DFT results

Calculations on tBuNH2 adsorbed on bare NiSi(010), in the setting Pnma, whose b is the shortest axis (coverage 0.89 × 10¹⁴ cm⁻², molecular state) with rev-vdW-DF2 (remark: the thin slab distorts; the surface is metastable, as it has a lower form) yield a minimum N-Si distance between adsorbate N and surface Si of 1.96 Å.